Within B2GP-PLYP-D3(BJ)//ωB97X-D3(BJ), the gas-phase dissociative ionization e⁻ + Sb(OMe)3 → Sb(OMe)2 + OCH3⁺ (rearranged) + 2 e⁻ (remark: not checked against measurements) is found to have a thermodynamic energy threshold E<sub>thr</sub> at 0 K of 10.42 eV.
the gas-phase dissociative ionization e⁻ + YCl2(OiPr) → YCl(OiPr) + Cl⁺ + 2 e⁻ was studied in B2GP-PLYP-D3(BJ)//ωB97X-D3(BJ) (remark: not checked against measurements), where its thermodynamic energy threshold E<sub>thr</sub> at 0 K equals 18.12 eV.
the gas-phase ion-pair formation e⁻ + Rh(CO)(CNMe) → Rh(CNMe)⁻ + CO⁺ + e⁻ (CNMe: methyl isocyanide) was studied in r²SCAN-D4//ωB97X-D3(BJ) (remark: not checked against measurements), where its thermodynamic energy threshold E<sub>thr</sub> at 0 K equals 14.87 eV.
Within B2GP-PLYP-D3(BJ)//ωB97X-D3(BJ), the gas-phase dissociative electron attachment e⁻ + HfCpBr3 → HfCpBr2⁻ + Br (remark: not checked against measurements; a ground state's spin is unsure) is found to have a thermodynamic energy threshold E<sub>thr</sub> at 0 K of 3.61 eV.
the gas-phase dissociative electron attachment e⁻ + InCl2(NEtMe) → InCl2 + NEtMe⁻ was studied in B2GP-PLYP-D3(BJ)//ωB97X-D3(BJ) (remark: not checked against measurements), where its thermodynamic energy threshold E<sub>thr</sub> at 0 K equals 1.84 eV.
the appearance of Zr⁺ from gas-phase ZrH under electron impact (co-products: H + 2 e⁻) was studied in r²SCAN-D4//ωB97X-D3(BJ) (remark: not checked against measurements; a ground state's spin is unsure; an atom's spin-orbit lowering may be too small), where its thermodynamic energy threshold E<sub>thr</sub> at 0 K equals 9.25 eV.
the gas-phase dissociative electron attachment e⁻ + Ru(iPrCp) → Ru⁻ + iPrCp was studied in r²SCAN-D4//ωB97X-D3(BJ) (remark: not checked against measurements; an atom's spin-orbit lowering may be too small), where its thermodynamic energy threshold E<sub>thr</sub> at 0 K equals 2.27 eV.
Within ωB97M-V//ωB97X-D3(BJ), the dissociative attachment process e + IrOF<sub>4</sub> → O + IrF<sub>4</sub>⁻ in the gas phase (remark: not checked against measurements) is found to have a thermodynamic energy threshold E<sub>thr</sub> at 0 K of -1.88 eV.
the gas-phase ion-pair formation e⁻ + CF3OCF=CF2 → CF2CFO⁻ + CF3⁺ + e⁻ (parent molecule: perfluoro(methyl vinyl ether)) was studied in PBE0-D3(BJ)//ωB97X-D3(BJ) (remark: not checked against measurements), where its thermodynamic energy threshold E<sub>thr</sub> at 0 K equals 9.34 eV.
Within r²SCAN-D4//ωB97X-D3(BJ), the gas-phase dissociative electron attachment e⁻ + HfCl3(SMe) → HfCl3⁻ + SMe (remark: not checked against measurements) is found to have a thermodynamic energy threshold E<sub>thr</sub> at 0 K of 2.71 eV.
the gas-phase dissociative electron attachment e⁻ + ZrCl2(OMe)2 → ZrCl2(OMe)⁻ + OCH3 was studied in B2GP-PLYP-D3(BJ)//ωB97X-D3(BJ) (remark: not checked against measurements), where its thermodynamic energy threshold E<sub>thr</sub> at 0 K equals 4.12 eV.
Within PBE0-D3(BJ)//ωB97X-D3(BJ), the gas-phase dissociative electron attachment e⁻ + tmeda → (CH3)2NCH2CH2 + NMe2⁻ (parent molecule: tetramethylethylenediamine) (remark: not checked against measurements) is found to have a thermodynamic energy threshold E<sub>thr</sub> at 0 K of 2.70 eV.
Within r²SCAN-D4//ωB97X-D3(BJ), the gas-phase dissociative electron attachment e⁻ + 1-C6H12 → CH3CH2CHCH2CHCH2 + H⁻ (parent molecule: 1-hexene) (remark: not checked against measurements) is found to have a thermodynamic energy threshold E<sub>thr</sub> at 0 K of 3.29 eV.
Within CCSD(T)//ωB97X-D3(BJ), the gas-phase dissociative electron attachment e⁻ + MeSH → SMe + H⁻ (parent molecule: methanethiol) (remark: not checked against measurements) is found to have a thermodynamic energy threshold E<sub>thr</sub> at 0 K of 2.94 eV.
Within CCSD(T)//ωB97X-D3(BJ), the gas-phase dissociative ionization e⁻ + GaCpMe → GaCp⁺ + CH3 + 2 e⁻ (remark: not checked against measurements) is found to have a thermodynamic energy threshold E<sub>thr</sub> at 0 K of 8.50 eV.
the gas-phase ion-pair formation e⁻ + ZrHCl → ZrCl⁺ + H⁻ + e⁻ was studied in B2GP-PLYP-D3(BJ)//ωB97X-D3(BJ) (remark: not checked against measurements), where its thermodynamic energy threshold E<sub>thr</sub> at 0 K equals 9.03 eV.